Formula & Symmetry & System & Theory & Result \\
\hline
BeSnAsP & Cc & Sn-on-As antisite & r2SCAN, against HSE06's band edges & donor ionization energy 1.27 eV; acceptor energy level E$_{A}$ measured from the top of the valence band 0.57 eV; trap depth of the deepest defect level, relative to the nearest band edge 0.57 eV \\
Ca2GaSi & Amm2 & - & DFT-r2SCAN & B$_{0}$ 49 GPa \\
strontium neodymium aluminum oxide SrNdAlO$_{4}$ & I4mm & - & DFT-HSE06 & V/N 12.3 Å^3/atom \\
barium silver tin sulfide BaAg$_{2}$SnS$_{4}$ & I222 & - & evGW0 from r2SCAN & minimum vertical QP gap in eigenvalue-only self-consistent GW with fixed W (evGW0) 2.37 eV \\
CoNbO4 & I41md & - & DFT-HSE06 & computed energy band gap 3.28 eV \\
osmium disilicide & Cmce & - & DFT-r2SCAN & ion-clamped dielectric constant (r²SCAN) 15.35 \\
calcium metaplumbate & Pnma & - & DFT-r2SCAN & position of the hole polaron level relative to the valence band edge 1.15 eV; self-trapping energy of the hole polaron 0.35 eV; O-site self-trapped hole (STH) level above the valence band edge 1.15 eV \\
Rb$_{2}$TiSi$_{6}$O$_{15}$ & Cc & (1 1 0) surface plane & DFT-r2SCAN & surface formation energy 1.29 J/m^2 \\
cesium zinc telluride Cs$_{2}$ZnTe$_{2}$ & Ibam & - & r2SCAN+rVV10 & magnetic moment 0.00 μB per atom \\
BTa$_4$Zn & No. 124 & - & DFT-PBEsol & B$_{0}$ 219 GPa \\
Zn7Sn8BiAs16 & P1 & - & HSEsol & V/N 25.5 Å^3/atom \\
La8InAl7O24 & R-3 & no spin & r2SCANh & V/N 11.2 Å^3/atom \\